Computed values

Calculations on a 6-atom Ti cluster on monolayer MoTe2 (lowest flat-lying form) with r2SCAN+rVV10 (remark: the flat form isn't level) yield a shortest Ti-Ti distance within the cluster of 2.49 Å, a shortest distance to a surface Te atom of 2.61 Å, a net Bader charge on the cluster of 3.19 e, a net Hirshfeld spin moment on the cluster of 2.1 μB and an adhesion energy against the free cluster frozen in this shape (positive if bound) of 7.30 eV.
Calculations on the reaction Al(CH3)2* → AlCH3* + CH3* (decomposition of an adsorbed fragment; the group's CH3 moves to a surface Ga atom that is bonded to its site, and its Al atom bonds to a surface Ga atom that is bonded to its site) at two bonded surface atoms (Ga-CH3 and Sb-Al(CH3)2) on otherwise clean GaSb(110) surface (periodic surface cell, 1.58 nm²) with HSE06-D3(BJ)//r2SCAN+rVV10 (remark: not checked against measurements; the surface rearranged as it relaxed) yield a reaction energy of 0.47 eV and a reaction energy (to the product, at the best site found) of 0.29 eV.
Calculations on a Zn atom (bonded to 4 O; 2.40 Å from the defect) at interstitial H (charge +1; as a hydroxyl; nearest metals Zn at 2.4 Å, Ga at 2.5 Å, Zn at 2.6 Å, Ga at 2.6 Å and Zn at 2.8 Å) in amorphous GaZnO_x (Ga/Zn = 1/5) with HSE06 on r2SCAN geometries (remark: such values missed their lab check; a learned potential made the glass) yield a quadrupole coupling C_Q of ⁶⁷Zn of 20.3 MHz.
With G0W0@ωB97X-D3(BJ)//ωB97X-D3(BJ), we obtain for gaseous GaMe2(SMe) (name: (methanethiolato)dimethylgallium) (remark: not checked against measurements) a binding energy of occupied level 2 (counted from the highest, with levels of like energy grouped) of 9.7 eV, a binding energy of occupied level 3 (counted from the highest, with levels of like energy grouped) of 10.2 eV, a binding energy of occupied level 4 (counted from the highest, with levels of like energy grouped) of 12.2 eV, a binding energy of occupied level 5 (counted from the highest, with levels of like energy grouped) of 14.0 eV, a binding energy of occupied level 6 (counted from the highest, with levels of like energy grouped) of 14.9 eV and a binding energy of occupied level 7 (counted from the highest, with levels of like energy grouped) of 19.8 eV.